DFT results

## Mg2FeCu7In2 in Cmm2, no. 35, close pair
HSE results
near-Fermi-level density of states (DOS, window half-width ≈ 0.4 eV): 0.340 states/eV per atom
spin polarization near EF: -2.14 %
net magnetic moment of the simulation cell (spin only): 5.753 Bohr magnetons
maximum local spin moment: 3.138 Bohr magnetons

## Zr6AuSn2 in P31m
HSE results
near-Fermi-level density of states (DOS, window half-width ≈ 0.4 eV): 0.681 states/eV per atom

## YCuSi in P4/nmm, no. 129, point defect Pb_Si, 1 in 8
DFT-LDA results
near-Fermi-level density of states (DOS, window half-width ≈ 0.4 eV): 0.382 states/eV per atom

## PtNiF2 in R-3m
r²SCAN results
remark: doubtful
near-Fermi-level density of states (DOS, window half-width ≈ 0.4 eV): 0.450 states/eV per atom
spin polarization near EF: -40.94 %

## ScHf3Ir12 in P4/mmm, neutral Ir vacancy (site 1 of 5), 32-atom cell
HISS results
near-Fermi-level density of states (DOS, window half-width ≈ 0.4 eV): 0.503 states/eV per atom

## NbPdSi in Pnma, no. 62, point defect Pb_Nb, 25% Pb
HSEsol results
near-Fermi-level density of states (DOS, window half-width ≈ 0.4 eV): 0.393 states/eV per atom

## Ti2Ru3Ni2Al3 in P4mm, no. 99
GGA-PBEsol results
near-Fermi-level density of states (DOS, window half-width ≈ 0.4 eV): 0.418 states/eV per atom

## HfCo2BGe in I4mm, no. 107
GGA-PBEsol results
remark: doubtful: it relaxed to a cell whose proportions differ from the given one's by over 8%
near-Fermi-level density of states (DOS, window half-width ≈ 0.4 eV): 0.532 states/eV per atom

## TiV2Si6 in C222, Nb substituting for V, 1 in 8
MS-B86bl results
near-Fermi-level density of states (DOS, window half-width ≈ 0.4 eV): 0.348 states/eV per atom

## CaZn2GaAl in I-4m2, no. 119, point defect Cd_Zn, 1 in 10
BEEF-vdW results
near-Fermi-level density of states (DOS, window half-width ≈ 0.4 eV): 0.349 states/eV per atom

## 1T-SiTe2, point defect Re_Si, 11.1% Re
rev-vdW-DF2 results
remark: doubtful: it relaxed to a cell whose proportions differ from the given one's by over 8%
near-Fermi-level density of states (DOS, window half-width ≈ 0.4 eV): 0.560 states/eV per atom

## Ti2TaNbCo4Al4 in Cm, no. 8
MS0 results
near-Fermi-level density of states (DOS, window half-width ≈ 0.4 eV): 0.579 states/eV per atom

## Y6In2N in Fm-3m, no. 225
vdW-DF-cx results
remark: doubtful
near-Fermi-level density of states (DOS, window half-width ≈ 0.4 eV): 0.749 states/eV per atom

## TaNb2W5 in I4/mmm, no. 139
MS0 results
near-Fermi-level density of states (DOS, window half-width ≈ 0.4 eV): 0.506 states/eV per atom

## TiAl6 in C2/m, neutral Al vacancy (next to 10 Al and 2 Ti), 56-atom cell
vdW-DF-C09 results
near-Fermi-level density of states (DOS, window half-width ≈ 0.4 eV): 0.648 states/eV per atom

## Ta2Mo in P4/mmm, no. 123
optB88-vdW results
near-Fermi-level density of states (DOS, window half-width ≈ 0.4 eV): 0.954 states/eV per atom

## YAg2Al in Fm-3m, no. 225, point defect Zn_Ag, 1 in 32
HSE results
remark: doubtful: the k-mesh, or the interpolation on it, may be too coarse
near-Fermi-level density of states (DOS, window half-width ≈ 0.4 eV): 0.380 states/eV per atom

## ZrNiCu4 in F-43m, no. 216
HISS results
near-Fermi-level density of states (DOS, window half-width ≈ 0.4 eV): 0.307 states/eV per atom

## Ag5Te2Se in C2/c, no. 15
WC results
near-Fermi-level density of states (DOS, window half-width ≈ 0.4 eV): 0.369 states/eV per atom

## Ta4WMo5 in P4/mmm, neutral Ta vacancy (site 2 of 2), 40-atom cell
GGA-PBEsol results
near-Fermi-level density of states (DOS, window half-width ≈ 0.4 eV): 0.671 states/eV per atom

## Hf2Nb2CN2 in C2, no. 5, point defect B_C, 1 in 5
OFR2 results
near-Fermi-level density of states (DOS, window half-width ≈ 0.4 eV): 0.438 states/eV per atom

## TiSi4TaC6 in P3m1, no. 156, point defect v_C[0] (site 4 of 6), 48-atom cell
HSE results
near-Fermi-level density of states (DOS, window half-width ≈ 0.4 eV): 0.169 states/eV per atom

## RuZn6 in Fm-3m, no. 225, point defect Cu_Zn, 1 in 24
GGA-PBEsol results
near-Fermi-level density of states (DOS, window half-width ≈ 0.4 eV): 0.340 states/eV per atom

## UReB3 in P63/mmc, Y substituting for U, 1 in 6
r²SCAN results
near-Fermi-level density of states (DOS, window half-width ≈ 0.4 eV): 0.460 states/eV per atom